Relaxed structures from a DFT study of N on Si's site near the interface of SiO2 on the polar faces of 4H-SiC

They can include metastable forms and reference structures, such as a clean host or a free molecule. Learned potentials proposed many of the starting structures, and made any amorphous part.

A periodic cell (C182H16NO126Si239, charge -3), relaxed in HSE06:
564
Lattice="10.6704 11.089 0 -11.524 11.089 0 -0.8096 0.6209 25.9901" pbc="T T T"
C 3.608 15.743 0.508
C 4.078 4.65 0.557
C 2.713 18.731 0.634
C -4.952 6.89 0.727
C 3.228 7.635 0.689
C -2.818 9.052 0.725
C 8.299 9.226 0.702
C -6.595 12.723 0.682
C 4.503 12.743 0.683
C 0.494 16.384 0.671
C 1.899 2.413 0.792
C -1.081 3.097 0.811
C -4.083 3.937 0.809
C 0.99 5.33 0.763
C -1.908 6.098 0.829
C 0.204 8.312 0.83
C -5.8 9.831 0.802
C 5.322 9.843 0.823
C -8.79 10.575 0.777
C 2.322 10.578 0.792
C -0.678 11.237 0.801
C 10.442 11.268 0.79
C -3.566 12.149 0.757
C 7.517 12.215 0.772
C 1.441 13.486 0.796
C -4.519 14.948 0.841
C -0.295 19.464 0.79
C 6.339 6.848 0.92
C -1.552 14.196 0.857
Si -0.97 17.705 0.97
Si 2.785 5.866 1.21
Si 3.182 14.002 1.247
Si 2.254 16.96 1.171
N -2.668 17.166 1.219
Si -6.251 8.102 1.343
Si -4.068 10.346 1.289
Si 7.072 10.349 1.277
Si -7.888 14.013 1.261
Si 5.282 16.247 1.309
Si 0.613 3.604 1.409
Si -2.367 4.347 1.407
Si -3.249 7.343 1.364
Si 4.985 8.089 1.394
Si 1.93 8.828 1.373
Si -1.105 9.525 1.395
Si -7.082 11.05 1.382
Si 4.048 11.052 1.389
Si -10.069 11.78 1.396
Si 1.032 11.771 1.41
Si -4.94 13.26 1.398
Si 6.161 13.306 1.383
Si 0.148 14.706 1.403
Si -5.723 16.235 1.415
Si 1.406 19.916 1.351
Si -1.607 20.636 1.38
Si -0.217 6.607 1.46
Si -1.908 12.497 1.532
Si 9.202 12.483 1.509
Si -2.875 15.478 1.495
C -3.883 17.646 1.844
C 2.301 16.942 3.123
C 2.738 5.855 3.159
C -3.232 7.331 3.248
C -6.239 8.081 3.228
C -4.075 10.314 3.21
C 7.018 10.343 3.215
C -7.92 13.98 3.192
C 3.181 14.001 3.178
C 5.28 16.219 3.211
C -0.694 17.66 3.171
C -3.697 18.395 3.204
C 1.455 19.899 3.236
C 0.613 3.622 3.288
C -2.372 4.375 3.281
C -0.229 6.585 3.313
C 4.871 8.084 3.265
C 1.903 8.818 3.261
C -1.102 9.528 3.278
C -7.08 11.033 3.263
C 4.026 11.051 3.268
C -10.065 11.767 3.28
C 1.032 11.767 3.288
C -4.953 13.226 3.283
C 6.153 13.265 3.266
C 0.175 14.709 3.281
C -2.816 15.388 3.348
C -5.873 16.167 3.288
C -1.538 20.635 3.271
C -1.937 12.472 3.366
C 9.165 12.497 3.35
Si 2.339 4.133 3.838
Si -4.525 8.577 3.839
Si 6.609 8.573 3.809
Si 1.889 15.229 3.816
Si -4.125 16.679 3.766
Si 3.986 17.441 3.821
Si 0.983 18.153 3.784
Si -1.971 18.871 3.788
Si 0.2 1.902 3.927
Si -0.66 4.854 3.902
Si -3.677 5.606 3.859
Si 4.437 6.344 3.858
Si 1.493 7.082 3.866
Si -1.525 7.813 3.897
Si -7.524 9.305 3.865
Si 3.61 9.318 3.881
Si 0.615 10.036 3.893
Si -2.381 10.753 3.91
Si 8.712 10.754 3.896
Si -5.374 11.513 3.879
Si 5.741 11.528 3.869
Si -8.358 12.268 3.867
Si 2.749 12.28 3.866
Si -0.233 13.003 3.93
Si -3.246 13.711 3.935
Si 7.862 13.733 3.896
Si -6.242 14.465 3.886
Si 4.865 14.491 3.852
Si -1.112 15.974 3.854
Si 0.162 21.116 3.87
C -4.522 8.566 5.743
C 6.589 8.566 5.732
C 1.902 15.22 5.736
C 4.008 17.438 5.731
C 1.041 18.163 5.72
C -1.966 18.894 5.728
C 0.191 1.903 5.807
C 2.336 4.129 5.754
C -0.664 4.856 5.784
C -3.669 5.602 5.755
C 4.441 6.35 5.761
C 1.485 7.079 5.765
C -1.523 7.811 5.783
C -7.508 9.303 5.765
C 3.599 9.313 5.779
C 0.612 10.034 5.791
C -2.384 10.75 5.795
C 8.712 10.765 5.786
C -5.37 11.496 5.774
C 5.731 11.515 5.768
C -8.354 12.26 5.775
C 2.746 12.27 5.773
C -0.24 12.989 5.81
C -3.246 13.701 5.812
C 7.859 13.73 5.782
C -6.228 14.454 5.783
C 4.872 14.479 5.755
C -1.098 15.942 5.764
C -4.103 16.666 5.752
C 0.179 21.121 5.775
Si -0.671 17.673 6.331
Si -3.671 18.396 6.328
Si 0.633 3.631 6.383
Si -2.38 4.366 6.373
Si 2.758 5.848 6.392
Si -0.223 6.583 6.375
Si -3.245 7.332 6.362
Si -6.231 8.069 6.365
Si 4.888 8.073 6.366
Si 1.903 8.804 6.395
Si -1.095 9.534 6.404
Si -4.094 10.275 6.4
Si 7.008 10.274 6.383
Si -7.078 11.021 6.392
Si 4.029 11.034 6.392
Si -10.057 11.752 6.399
Si 1.044 11.766 6.405
Si -1.957 12.482 6.395
Si 9.141 12.485 6.381
Si -4.953 13.217 6.395
Si 6.147 13.232 6.375
Si -7.923 13.977 6.399
Si 3.17 13.992 6.383
Si 0.191 14.732 6.367
Si -2.817 15.455 6.356
Si -5.793 16.198 6.36
Si 5.285 16.209 6.357
Si 2.307 16.944 6.361
Si 1.456 19.879 6.367
Si -1.535 20.607 6.367
C -3.244 7.336 8.243
C 5.289 16.207 8.245
C -0.652 17.675 8.231
C -3.67 18.421 8.229
C 0.636 3.631 8.267
C -2.374 4.362 8.257
C 2.75 5.844 8.294
C -0.219 6.585 8.255
C -6.221 8.067 8.267
C 4.882 8.069 8.272
C 1.901 8.8 8.29
C -1.092 9.536 8.293
C -4.091 10.279 8.297
C 7.006 10.282 8.287
C -7.074 11.02 8.295
C 4.027 11.027 8.295
C -10.056 11.759 8.297
C 1.046 11.762 8.301
C -1.953 12.476 8.271
C 9.141 12.484 8.26
C -4.954 13.21 8.28
C 6.146 13.221 8.264
C -7.923 13.973 8.302
C 3.177 13.98 8.288
C 0.208 14.72 8.257
C -2.8 15.443 8.256
C -5.81 16.199 8.256
C 2.32 16.936 8.273
C 1.468 19.885 8.273
C -1.524 20.622 8.271
Si -1.065 3.106 8.846
Si -1.942 6.119 8.824
Si -1.492 14.198 8.843
Si -4.539 14.948 8.833
Si 6.556 14.951 8.831
Si -2.371 17.204 8.808
Si 1.046 5.348 8.913
Si -4.943 6.836 8.883
Si -7.922 7.568 8.904
Si 3.187 7.568 8.915
Si 0.194 8.303 8.903
Si -2.807 9.048 8.904
Si -5.798 9.785 8.919
Si 5.304 9.786 8.916
Si -8.778 10.519 8.908
Si 2.327 10.527 8.916
Si -0.669 11.268 8.911
Si -3.657 12.007 8.92
Si 7.44 12.007 8.907
Si -6.652 12.739 8.944
Si 4.448 12.746 8.935
Si -9.625 13.488 8.925
Si 1.473 13.497 8.918
Si -7.497 15.698 8.92
Si 3.594 15.704 8.906
Si 0.611 16.442 8.892
Si -5.363 17.92 8.878
Si -0.242 19.388 8.883
Si -3.235 20.13 8.885
Si -1.102 22.35 8.895
C -1.049 3.094 10.71
C -1.94 6.123 10.675
C -1.474 14.18 10.71
C -4.547 14.935 10.689
C 6.551 14.939 10.684
C -2.366 17.209 10.665
C 1.046 5.342 10.826
C -4.937 6.832 10.784
C -7.91 7.569 10.816
C 3.189 7.568 10.825
C 0.19 8.295 10.797
C -2.806 9.045 10.801
C -5.793 9.784 10.828
C 5.305 9.786 10.826
C -8.776 10.523 10.803
C 2.325 10.525 10.808
C -11.772 11.273 10.794
C -0.671 11.273 10.805
C -3.65 12.01 10.833
C 7.446 12.013 10.822
C -9.624 13.498 10.835
C 1.477 13.5 10.829
C -7.493 15.697 10.831
C 3.605 15.7 10.819
C 0.619 16.433 10.811
C -5.363 17.919 10.783
C -0.238 19.384 10.783
C -3.233 20.133 10.789
C -6.652 12.738 10.876
C 4.448 12.742 10.868
Si -2.37 4.355 11.086
Si -2.796 15.443 11.08
Si -1.515 1.424 11.444
Si -5.332 5.094 11.378
Si -0.262 6.561 11.395
Si -3.221 7.3 11.383
Si -9.208 8.798 11.409
Si 1.895 8.8 11.416
Si -1.088 9.542 11.394
Si -4.082 10.28 11.439
Si 7.019 10.278 11.427
Si -10.06 11.762 11.4
Si 1.042 11.766 11.404
Si -4.924 13.254 11.448
Si 6.174 13.254 11.441
Si 0.172 14.712 11.446
Si -5.757 16.182 11.382
Si 2.33 16.934 11.44
Si -0.691 17.65 11.382
Si -3.645 18.387 11.373
Si -1.516 20.629 11.382
Si 0.598 3.621 11.455
Si 2.76 5.843 11.453
Si -6.203 8.061 11.456
Si 4.899 8.06 11.456
Si -7.082 10.997 11.476
Si 4.02 11 11.475
Si -1.94 12.515 11.451
Si -7.93 13.991 11.499
Si 3.169 13.992 11.491
C -2.36 4.337 12.811
C -2.787 15.425 12.807
C -5.283 5.08 13.26
C -0.289 6.53 13.298
C -3.2 7.267 13.281
C -9.222 8.794 13.289
C 1.877 8.796 13.293
C -1.084 9.555 13.266
C -4.08 10.277 13.33
C 7.022 10.276 13.316
C -10.052 11.764 13.261
C 1.048 11.766 13.264
C -5.709 16.169 13.265
C 2.355 16.948 13.348
C -0.714 17.618 13.287
C -3.624 18.355 13.273
C -1.509 20.644 13.256
C -1.517 1.45 13.426
C 0.56 3.625 13.413
C 2.781 5.858 13.362
C -6.181 8.054 13.401
C 4.918 8.054 13.402
C -7.081 10.978 13.403
C 4.021 10.981 13.405
C -1.944 12.539 13.434
C -4.906 13.265 13.384
C 6.192 13.267 13.375
C 0.135 14.715 13.405
C -7.946 14.011 13.465
C 3.154 14.011 13.457
Si -0.908 4.791 13.84
Si -3.463 5.434 13.783
Si -1.505 7.811 13.842
Si -1.333 15.881 13.833
Si -3.888 16.525 13.78
Si -1.93 18.9 13.831
Si -2.744 2.879 13.865
Si -6.545 6.297 13.909
Si 4.554 6.298 13.916
Si 1.418 7.072 13.893
Si 6.664 8.524 13.947
Si -10.482 10.043 13.876
Si 0.616 10.045 13.878
Si -2.371 10.772 13.93
Si 8.728 10.771 13.918
Si -3.171 13.971 13.867
Si 0.99 18.157 13.883
Si 0.221 1.87 13.987
Si 2.243 4.196 14.043
Si -4.437 8.523 13.957
Si -7.544 9.213 14.027
Si 3.556 9.215 14.028
Si -5.357 11.517 13.963
Si 5.75 11.516 13.953
Si -8.366 12.235 13.955
Si 2.734 12.236 13.956
Si -0.204 12.963 13.987
Si -6.178 14.504 13.956
Si 4.92 14.503 13.95
Si 1.819 15.286 14.028
C -2.384 4.404 15.127
C -2.806 15.497 15.123
H 1.256 7.144 15.34
H 0.834 18.225 15.332
O -6.299 6.166 15.539
O 4.796 6.163 15.546
O -1.561 7.935 15.474
O -10.427 10.209 15.523
O 0.667 10.211 15.523
O -1.983 19.026 15.463
O 0.428 1.652 15.649
O -4.108 8.554 15.59
O 6.994 8.556 15.579
O -7.764 8.937 15.649
O 3.329 8.941 15.648
O -2.365 10.502 15.562
O 8.737 10.505 15.55
O -5.457 11.523 15.582
O 5.685 11.522 15.571
O -8.572 12.113 15.585
O 2.525 12.115 15.588
O 0.002 12.746 15.649
O -6.011 14.719 15.588
O 5.09 14.722 15.581
O 1.575 15.576 15.645
O 1.992 4.483 15.664
Si -2.612 8.991 16.126
Si -3.035 20.083 16.112
H -2.402 4.442 16.212
Si -9.994 11.627 16.211
Si 1.101 11.629 16.211
H -2.822 15.538 16.208
Si -6.334 16.006 16.512
Si 4.768 16.009 16.505
H -0.683 1.769 17.084
Si 2.406 5.137 17.096
O 2.449 6.752 17.083
Si -8.01 8.245 17.109
Si 3.084 8.246 17.106
Si -5.309 11.829 17.145
Si 5.836 11.823 17.133
H -1.127 12.844 17.067
Si 1.981 16.227 17.078
O 2.018 17.842 17.083
O -4.075 12.846 17.337
O 7.065 12.844 17.338
O -7.637 15.665 17.401
O 3.462 15.673 17.392
O -4.816 5.281 17.639
O -5.246 16.368 17.643
O -2.346 8.925 17.693
O 4.496 12.542 17.697
O -6.642 12.551 17.729
O -2.77 20.023 17.678
O -6.554 8.178 17.797
O 4.542 8.185 17.786
O -9.859 11.49 17.809
O 1.219 11.481 17.809
O -5.04 10.4 17.869
O 6.09 10.391 17.855
O -1.505 12.617 17.926
O -1.042 1.557 17.954
O -8.997 9.101 18.063
O 2.088 9.093 18.059
O 1.525 4.604 18.341
O 1.088 15.663 18.299
Si -2.906 13.233 18.382
Si 8.214 13.234 18.408
O -2.366 3.77 18.53
O -2.803 14.857 18.471
Si 5.587 9.061 18.636
O -2.145 6.47 18.738
Si -5.521 9.063 18.652
O -2.565 17.559 18.689
Si -9.608 10.323 18.934
Si 1.486 10.318 18.934
Si -3.124 19.065 18.926
Si -2.697 7.982 18.954
O -4.736 19.147 19.035
O -4.309 8.078 19.064
Si -6.967 13.307 19.13
Si 4.146 13.288 19.093
Si -5.214 5.029 19.233
O 2.578 13.648 19.178
Si -5.624 16.12 19.241
O -8.523 13.704 19.272
O -6.029 14.569 19.394
O 5.055 14.567 19.376
Si -2.393 5.059 19.513
Si -2.802 16.144 19.458
Si 1.493 14.757 19.597
O -0.351 21.109 19.633
Si 1.906 3.727 19.668
H -6.259 5.93 19.705
O 0.083 10.013 19.66
H -6.665 17.02 19.726
O 7.793 12.53 19.797
O -3.311 12.552 19.79
O -6.243 9.549 19.996
O 4.866 9.55 19.977
O -3.88 5.211 20.131
O 2.525 10.666 20.142
O 0.14 14.055 20.134
O -4.274 16.295 20.115
O 0.55 3.027 20.198
O -8.577 10.67 20.156
O 4.558 12.242 20.235
O -2.458 19.673 20.244
O -2.022 8.589 20.273
O -6.548 12.249 20.263
O -1.688 15.903 20.586
O -1.311 4.839 20.681
Si -7.029 10.773 20.677
Si 4.074 10.77 20.659
Si -0.972 9.677 20.84
O 2.109 15.667 20.808
Si -1.403 20.753 20.814
O 2.476 4.658 20.889
Si -0.483 3.596 21.325
O 9.281 10.95 21.315
O -1.828 10.963 21.321
Si 8.278 12.228 21.31
Si -2.813 12.253 21.296
Si -0.877 14.667 21.253
O 0.862 17.789 21.643
O -1.51 2.437 21.741
O -1.917 13.538 21.729
O 1.106 6.689 21.782
O -0.586 20.036 22.007
O -0.177 9.008 22.079
Si 1.348 16.305 22.102
Si 1.718 5.246 22.212
O -6.551 10.708 22.218
O 4.517 10.703 22.201
O -4.148 12.043 22.207
O 6.934 12.02 22.201
O 0.091 15.29 22.4
O 0.464 4.218 22.501
Si -0.082 18.651 22.655
Si 0.287 7.644 22.805
O -1.295 17.631 22.974
Si 5.652 11.484 23.088
Si -5.453 11.561 23.08
O -1.051 6.828 23.261
O 2.2 16.522 23.448
O 2.617 5.503 23.524
O -6.286 12.691 23.837
O 4.825 12.606 23.884
O 1.284 7.92 24.049
O 0.807 18.946 23.977
O -2.231 4.502 24.129
O 6.188 10.53 24.228
O -2.681 15.673 24.208
O -1.365 2.066 24.34
O -6.015 6.032 24.334
O -7.142 8.244 24.302
O -4.408 8.279 24.324
O -8.768 10.123 24.339
O -4.92 10.677 24.302
O -11.094 11.344 24.344
O -7.361 14.818 24.285
O 3.791 14.786 24.278
O -2.781 21.503 24.311
O 2.403 10.125 24.383
O -2.38 10.442 24.375
O 0.009 11.314 24.372
O -8.86 12.681 24.386
O 2.235 12.682 24.395
O -1.771 13.203 24.377
Si -1.678 16.992 24.414
O -6.389 17.117 24.44
O -4.685 19.27 24.415
Si -1.468 5.906 24.52
O 4.088 8.229 24.479
Si 3.286 16.252 24.626
Si -7.785 16.297 24.69
Si -8.659 8.575 24.78
Si 2.552 8.579 24.844
Si -7.421 13.317 24.791
Si 3.695 13.284 24.794
Si -5.776 7.55 24.856
Si -3.767 9.711 24.867
Si 7.385 9.678 24.94
Si 1.518 11.339 24.943
Si -9.606 11.354 24.931
Si -1.46 11.704 24.932
Si 9.619 11.658 24.924
Si 5.496 7.515 25.031
Si -2.302 3.159 25.083
Si -2.732 14.307 25.123
O -0.064 5.7 25.337
O -0.335 16.515 25.263
O -2.155 18.234 25.259
O -2.515 6.795 25.386
O -4.071 13.27 25.377
O 7.002 13.307 25.372
H 1.003 3.039 25.688
H -4.857 4.522 25.707
H -0.625 8.887 25.726
H 4.495 10.45 25.72
H -6.646 10.464 25.699
H 0.547 14.117 25.693
H -5.297 15.569 25.74
H -1.092 20.199 25.69
